{"compound": "ScSi₃N₅", "space_group": "P2₁/m", "method": "r2SCAN meta-GGA", "mass per unit volume [g/cm^3]": 3.23, "E_hull (compound itself excluded from the hull) [meV per atom]": 72, "cohesive energy (E_coh) [eV atom⁻¹]": 6.07}
{"compound": "Sr₂Mg₃O₅", "space_group": "C2/m", "method": "r2SCAN meta-GGA", "mass per unit volume [g/cm^3]": 4.25, "E_hull (compound itself excluded from the hull) [meV per atom]": 123, "cohesive energy (E_coh) [eV atom⁻¹]": 5.14}